{"compound": "cubic FMg6NSi2", "space_group": "Fm-3m, No. 225", "system": "biaxially strained by -0.8% in the (111) plane", "method": "BLYP", "E_strained − E_unstrained [meV per atom]": 0.938, "mean in-plane stress σ_∥ (positive = tensile) [GPa]": -1.101}
{"compound": "trigonal ordered Si0.25Ge0.75", "space_group": "P3m1, No. 156", "system": "+3% biaxial strain parallel to (0001), zero out-of-plane strain", "method": "PET-MAD-S 1.6 (machine-learned potential)", "E_strained − E_unstrained [meV per atom]": 20.01, "mean in-plane stress σ_∥ (positive = tensile) [GPa]": 4.493}
{"compound": "hexagonal C4Ga4Si", "space_group": "P6_3mc, No. 186", "system": "+1.5% biaxial strain parallel to (0001), zero out-of-plane strain", "method": "DFT-PBEsol", "remark": "doubtful: two programs disagree under PBEsol", "E_strained − E_unstrained [meV per atom]": 7.374}
{"compound": "SSeTi", "system": "freestanding sheet, in-plane uniaxial ε = +4%, ⊥ shortest lattice translation", "method": "DFT-r2SCAN", "E_strained − E_unstrained [meV per atom]": 10.98, "σ_2D (uniaxial, tensile positive) [N/m]": 2.702}
{"compound": "trigonal Cl6InPbSc", "space_group": "P312, No. 149", "system": "[0001] axis strained uniaxially by +1.5%", "method": "DFT-PBEsol", "E_strained − E_unstrained [meV per atom]": 0.136, "applied uniaxial stress (σ > 0 for tension) [GPa]": 0.131}
{"compound": "Co3PtCu4", "space_group": "P2/m", "system": "+1.6% biaxial strain in the (001) plane", "method": "PET-OMat-S (machine-learned potential)", "E_strained − E_unstrained [meV per atom]": 2.549, "mean in-plane stress σ_∥ (positive = tensile) [GPa]": 2.015}
{"compound": "tetragonal ordered Zr0.5Ti0.5O2", "space_group": "P-42_1m, No. 113", "system": "ε = +2% along [001], all other strain components zero", "method": "rigid-ion Morse (force field)", "E_strained − E_unstrained [meV per atom]": 6.822, "applied uniaxial stress (σ > 0 for tension) [GPa]": 9.187}
{"compound": "chalcopyrite BCuS2", "system": "biaxially strained by -1.6% in the (100) plane", "method": "DFT-r2SCAN", "E_strained − E_unstrained [meV per atom]": 4.463, "mean in-plane stress σ_∥ (positive = tensile) [GPa]": -3.134}
{"compound": "trigonal Pt2S4Se2Sn", "space_group": "P3m1, No. 156", "system": "biaxially strained by +1.5% in the (0001) plane", "method": "r²SCAN+D3(BJ)", "E_strained − E_unstrained [meV per atom]": 5.392, "mean in-plane stress σ_∥ (positive = tensile) [GPa]": 2.722}
{"compound": "monoclinic ordered Mg0.125Zn0.875O", "space_group": "Cm, No. 8", "system": "biaxially strained by +1.6% in the (100) plane", "method": "PET-OMAD-S+D3(BJ) (machine-learned potential)", "E_strained − E_unstrained [meV per atom]": 2.905, "mean in-plane stress σ_∥ (positive = tensile) [GPa]": 2.534}
{"compound": "Rb3KZn2Pb2", "space_group": "Pm", "system": "-0.75% biaxial strain in the (001) plane", "method": "PET-OMAD-S (machine-learned potential)", "E_strained − E_unstrained [meV per atom]": 0.219, "mean in-plane stress σ_∥ (positive = tensile) [GPa]": -0.116}
{"compound": "tetragonal BeCaO2", "space_group": "I-42d, No. 122", "system": "+1.5% biaxial strain parallel to (001), zero out-of-plane strain", "method": "PET-OMat-S (machine-learned potential)", "E_strained − E_unstrained [meV per atom]": 5.305, "mean in-plane stress σ_∥ (positive = tensile) [GPa]": 5.271}